Crystal & Symmetry & Case & Method & Remark & Result \\
\hline
La2SeO5 & Aem2 & at a pressure of 4 GPa & DFT (r2SCAN) & - & longest distance from O to its first shell of neighbours 2.365 Å; change in volume -5.563 % \\
YSc3In2N6 & P2/m & - & DFT-PBEsol & without LO-TO splitting & top optical phonon 609 cm⁻¹ \\
V2MnIr3 & P4/mmm & - & hybrid DFT (HSE06) & - & density of states within about 0.4 eV of the Fermi level 0.410 states/eV per atom; spin polarisation near the Fermi level 86.36 %; largest spin moment on one atom 4.255 μB \\
Au8SeF6 & R-3 & lattice parameters set to Au8SF6 values & r²SCAN+D3(BJ)-ATM & - & density of states within about 0.4 eV of the Fermi level 0.154 states/eV per atom \\
YAuAgMg & F-43m & - & DFT-PBEsol & without LO-TO splitting & top optical phonon 213 cm⁻¹ \\
CoPd5 & P-62m & - & PET-OMat-S (machine-learned potential) & - & shear modulus (Hill average) 43.93 GPa; Young's modulus (Hill average) 120.5 GPa; elastic constant C11 225.9 GPa; elastic constant C12 136.2 GPa; elastic constant C13 107.6 GPa; elastic constant C33 254.4 GPa \\
Ba4P2O & Cmce & (001) in-plane biaxial strain of +0.5% & DFT-PBEsol & without LO-TO splitting & top optical phonon 385 cm⁻¹ \\
Co3IrSb4Te4 & R3 & - & ωB97X & doubtful: it includes the strain energy of another functional's geometry & energy of mixing from IrSbTe and CoSbTe in the P213 structure 7.871 meV/atom \\
CaWO4 & P2/c & +1.6% biaxial strain in the (100) plane & DD-RSH-CAM & - & calculated band gap 6.48 eV \\
In6N2P2SbAs & P1 & - & DFT (LDA) & - & density of states within about 0.4 eV of the Fermi level 0.090 states/eV per atom \\
Ta2BeCo3 & R-3m & - & OFR2 & - & energy of formation -0.28 eV per atom \\
TlSe-type InGaSe2 & I4/mcm & - & DFT-PBEsol & - & energy of formation -0.47 eV per atom \\
NbMo2W & Ama2 & - & DFT (r2SCAN) & - & density 11.79 g/cm³; mean distance to the nearest neighbour 2.612 Å; lattice constant a 5.096 Å; lattice constant b 7.197 Å; lattice constant c 7.197 Å; mean distance from Nb to its 14 nearest neighbours 2.959 Å \\
Li4IrCu & I422 & - & DFT (r2SCAN) & - & density 5.052 g/cm³; mean distance to the nearest neighbour 2.542 Å; lattice constant a 6.165 Å; lattice constant c 4.903 Å; mean distance from the Li site to its 15 nearest neighbours 2.991 Å \\
SbCoF6 & R-3 & - & PET-OMat-S (machine-learned potential) & - & elastic constant C44 25.52 GPa; Poisson's ratio (Hill average) 0.049; longitudinal speed of sound in a polycrystal 3.261 km/s; transverse speed of sound in a polycrystal 2.247 km/s; elastic Debye temperature 289.3 K \\
Ag3PS4 & P-43m & (111) in-plane biaxial strain of +1.5% & DFT (r2SCAN) & without LO-TO splitting & top optical phonon 475 cm⁻¹ \\